We ran DFT (PBEsol) on Cd2Hg2SSe3 (space group P3m1) and found that its lowest zone-center optical phonon frequency (negative if imaginary) is 20.18 cm⁻¹.

When ZrGaZn2 (space group I4/mmm) (on the lattice of ZrGaAl2) is calculated with hybrid DFT (HSE06), the lowest zone-center optical phonon frequency (negative if imaginary) is 41.96 cm⁻¹.

We ran PET-OMat-S (machine-learned potential) on Cd4Zn4S7Se (space group P3m1) and found that its lowest zone-center optical phonon frequency (negative if imaginary) is 21.38 cm⁻¹, its direction-averaged lattice contribution to the thermal conductivity at 300 K is 4.633 W m⁻¹ K⁻¹, its basal-plane (⊥ c) lattice thermal conductivity at T = 300 K is 5.031 W m⁻¹ K⁻¹, its κ_ph ∥ c at 300 K is 3.836 W m⁻¹ K⁻¹ and its Tr(κ_L)/3 at 300 K with zero isotopic mass variance is 4.760 W m⁻¹ K⁻¹.

We ran MACE-MPA-0 (machine-learned potential) on intermetallic Sr2NiCu (space group Amm2) and found that its lowest zone-center optical phonon frequency (negative if imaginary) is 84.24 cm⁻¹.

When CaBi2HfO6 (calcium bismuth hafnium oxide) (space group R3) (ε_biax = -3.6% in the (0001) plane) is calculated with DFT (PBEsol), the lowest zone-center optical phonon frequency (negative if imaginary) is 88.43 cm⁻¹.

We ran DFT (PBEsol) on MgLa2SiO6 (space group C2/m) and found that its lowest zone-center optical phonon frequency (negative if imaginary) is 44.32 cm⁻¹, its average ε_∞ is 4.742 and its long-wavelength refractive index n_∞ averaged over polarisation directions is 2.178.

We ran DFT (PBEsol) on strontium arsenide (Sr3As2) (space group P-3m1) and found that its lowest zone-center optical phonon frequency (negative if imaginary) is 89.61 cm⁻¹.

When MgPt3S8 (magnesium platinum sulfide) (space group R-3m) is calculated with r2SCAN+D3(BJ), the lowest zone-center optical phonon frequency (negative if imaginary) is 74.81 cm⁻¹.

When intermetallic Ti2AgAl3 (space group Cmmm) is calculated with DFT (PBEsol), the lowest zone-center optical phonon frequency (negative if imaginary) is 119.7 cm⁻¹, the electron-phonon coupling strength λ is 0.190 and the electron mean free path λ (300 K) is 9.434 nm.

We ran DFT (PBEsol) on Cs2NaGaBr6 (cesium sodium gallium bromide) (space group Fm-3m) and found that its lowest zone-center optical phonon frequency (negative if imaginary) is 15.41 cm⁻¹, its average ε_∞ is 3.581, its long-wavelength refractive index n_∞ averaged over polarisation directions is 1.892 and its refractive index difference n_e − n_o is 0.000.

We ran DFT (r2SCAN) on Rb2NaAgTiSe4 (space group C222) and found that its lowest zone-center optical phonon frequency (negative if imaginary) is 13.40 cm⁻¹, its average ε_∞ is 4.150 and its long-wavelength refractive index n_∞ averaged over polarisation directions is 2.037.

We ran hybrid DFT (HSE06) on molybdenum(VI) oxide (MoO3) (space group P63) and found that its lowest zone-center optical phonon frequency (negative if imaginary) is 149.8 cm⁻¹.

We ran hybrid DFT (HSE06) on La2PtTe (space group R-3m) and found that its lowest zone-center optical phonon frequency (negative if imaginary) is 67.57 cm⁻¹.

When Sr2CaPbTe4 (strontium calcium lead telluride) (space group P2/m) (+1.5% [001] uniaxial strain, lateral dimensions fixed) is calculated with MACE-MPA-0 (machine-learned potential), the lowest zone-center optical phonon frequency (negative if imaginary) is 43.18 cm⁻¹.

We ran DFT (r2SCAN) on diyttrium carbide electride (space group R-3m) and found that its lowest zone-center optical phonon frequency (negative if imaginary) is 129.7 cm⁻¹.

We ran DFT (PBEsol) on Y2AgSi (yttrium silver silicide) (space group Amm2) and found that its lowest zone-center optical phonon frequency (negative if imaginary) is 107.4 cm⁻¹, its electron-phonon coupling strength λ is 0.262 and its electron mean free path λ (300 K) is 4.837 nm.